Calculated properties

Within PET-OMAD-S (machine-learned potential), a neutral nitrogen-site vacancy (VN) (next to 2 In and 4 Y) in YScIn2N4 (space group P4/mmm) (32-atom supercell, referenced to the pure elements) is found to have a defect formation enthalpy ΔHf of 2.15 eV.

A neutral F interstitial in HfSiC2 (space group R3m) (28-atom cell, from the pure elements) was studied in r²SCAN, where its defect formation enthalpy ΔHf equals -1.37 eV.

ordered Ga0.8Al0.2As (space group I-4) was studied in GGA-PBEsol (remark: without LO-TO splitting), where its ω_max(Γ) equals 345 cm-1.

Within GGA-PBEsol, a (110)-oriented chalcopyrite cadmium germanium diarsenide surface (d_slab = 16.8 Å) is found to have an IP of 4.94 eV.

Within GGA-PBE, a (100)-oriented RbNiFeAs2 surface (space group I-4m2) (d_slab = 3.8 Å) (remark: doubtful) is found to have an average nearest-neighbour interatomic distance of 2.537 Å, a film thickness t from the outermost nuclear positions of 3.063 Å and a minimum interatomic distance of 2.240 Å.

Within GGA-PBE, tungsten diarsenide (WAs2) (space group C2/m) is found to have a mean atomic volume of 17.3 Å^3/atom.

AlN (space group F-43m) was studied in SCAN (remark: doubtful: it includes the strain energy of another functional's geometry), where its enthalpy of formation equals -1.68 eV/atom. When AlN (P63mc) is measured, the formation enthalpy is -76.1 kcal/mol, or -1.65 eV/atom (298 K, dissociation pressure).

An atomically thin sheet of germanium monophosphide (GeP) (space group C2/m) (2 monolayers) was studied in PBE+D3(BJ) (remark: doubtful: the k-mesh, or the interpolation on it, may be too coarse), where its directionally averaged hole effective mass (harmonic mean) equals 0.255 mₑ.

a (010)-oriented ScGaAlN3 surface (space group Imm2) (d_slab = 4.4 Å) was studied in GGA-PBE, where its average nearest-neighbour interatomic distance equals 2.082 Å, its film thickness t from the outermost nuclear positions equals 2.330 Å and its minimum interatomic distance equals 2.037 Å.

2H-GaCuO2 (space group P63/mmc) was studied in GGA-PBE, where its computed widest band gap in the vicinity of the Fermi level equals 0.779 eV and its computed highest occupied to lowest unoccupied eigenvalue gap equals 0.779 eV. In experiments on GaCuO2 (delafossite), the optical gap is 3.6 eV (direct absorption edge).

Within SevenNet-l3i5+D3(BJ) (machine-learned potential), scandium orthoaluminate (ScAlO3) (space group R3m) is found to have an enthalpy of formation of -3.33 eV/atom.

Within MACE-MPA-0 (machine-learned potential), ordered Sn0.5Ge0.5O2 (space group Immm) is found to have an enthalpy of formation of -1.76 eV/atom.

The (100) surface of HfSnO4 (space group Cmmm) (6.8 Å film) was studied in r²SCAN, where its surface formation energy equals 1.04 J m-2.

Neutral antisite titanium on the vanadium sublattice (Ti_{V}) in TiVGe4 (space group F222) (calculated in a cell of 36 atoms) was studied in r²SCAN, where its density of states N(E) averaged over approximately EF ± 0.4 eV equals 0.403 states/eV per atom.

Within WC, the (001) surface plane of moganite (silicon(IV) oxide) (d_slab = 3.4 Å) (remark: doubtful: it includes the strain energy of another functional's geometry) is found to have a surface formation energy of 0.94 J m-2. Measurements on SiO2 (amorphous) find a mean surface energy of 0.26 J/m² (296 K, total surface energy, anhydrous, heat of solution).

Within r2SCAN+D3(BJ), a zirconium-on-hafnium substitution (ZrHf) in hafnium nitride iodide (HfNI) (space group R-3m) (1 out of 8) is found to have a computed widest band gap in the vicinity of the Fermi level of 1.186 eV and a computed highest occupied to lowest unoccupied eigenvalue gap of 1.186 eV.

NiCu (space group C2/m) was studied in PET-OMat-S (machine-learned potential), where its enthalpy of formation equals 0.02 eV/atom.

Within GGA-PBE, a (010)-oriented ordered Sc0.5In0.5N surface (space group Cmmm) (d_slab = 18.3 Å) is found to have an electron affinity (EA) of 3.51 eV.

ordered BeBr1.5Cl0.5 (space group Cm) was studied in HSE06@PBE, where its computed electronic band gap equals 6.72 eV.

TiSSe (space group R3m) was studied in PBE+D3(BJ), where its mean carrier speed at the Fermi energy equals 1.917 10⁵ m/s.

Within MACE-MPA-0 (machine-learned potential), Sb2SeTe2 (space group Cm) (remark: doubtful: it includes the strain energy of another functional's geometry) is found to have an enthalpy of formation of -0.19 eV/atom.

Neutral antisite silicon on the tin sublattice (SiSn) (site 2 of 3) in ordered Sn1.5Si1.5N4 (space group Pm) (28-atom supercell, referenced to the pure elements) was studied in rev-vdW-DF2, where its defect formation enthalpy ΔHf equals -4.11 eV.

Within rVV10, a sheet of ZrPtSb2Br2 (space group Pm) (2 layers) (remark: doubtful: the cells may differ in a second way, such as a distortion that only some of them made, so their differences needn't come from the stated change) is found to have an electron work function of 4.85 eV.

Within r²SCAN, a (11-20)-oriented Nb2WCN2 surface (space group P3m1) (d_slab = 8.8 Å) is found to have an electron work function of 4.30 eV.

TaMoN2 (space group P3m1) was studied in PET-OMAD-S (machine-learned potential), where its C44 equals 229.3 GPa.

Within r²SCAN, Ga substituting for Ni in Ni4TiSiO8 (space group F-43m) (1 in 8) is found to have a cell spin magnetic moment of 13 μB and a maximum local spin moment of 1.588 μB.

ordered Zn0.5Cd0.5Rh2O4 (space group F-43m) was studied in GGA-PBEsol, where its enthalpy of formation equals -0.95 eV/atom.

The (101) surface of L10 NiFe (space group P4/mmm) (8.2 Å film) was studied in GGA-PBE, where its average nearest-neighbour interatomic distance equals 2.475 Å, its film thickness t from the outermost nuclear positions equals 6.142 Å and its minimum interatomic distance equals 2.471 Å.

Within GGA-PBEsol, a (010)-oriented GeSi4C surface (space group Cm) (d_slab = 3.6 Å) is found to have a computed min. direct gap of 1.165 eV.

Within PBEsol+D3(BJ), the (100) surface of Cd2SeTe (space group Pmn21) (6.7 Å film) is found to have an electron affinity (EA) of 3.70 eV.

An atomically thin sheet of tungsten sulfide selenide (WSeS) (space group C2/m) (1-layer) was studied in MACE-MPA-0+D3(BJ) (machine-learned potential), where its cleavage energy equals 0.52 J m-2.

Within GGA-PBEsol, a hafnium-on-calcium substitution (HfCa) in C15 CaPd2 (space group Fd-3m) (25% Hf doping) is found to have a density of states N(E) averaged over approximately EF ± 0.4 eV of 0.516 states/eV per atom.